Crystal & Symmetry & Case & Theory & Remark & min. Pb–1NN distance [Å] & Longest Pb–X distance (X = first-shell neighbor) [Å] \\
\hline
Pb₄Sn₃S₆Se & Cm, #8 & +2% uniaxial deformation along [010], cell otherwise fixed & HSE & doubtful: a control may not isolate what it is meant to, or may not be quite as described & 2.804 & 3.214 \\
SnGePb4 & Cm & - & r²SCAN & - & 2.749 & 3.016 \\
PbGe₃O₈ & C2/m, #12 & - & r²SCAN & - & 2.116 & 2.142 \\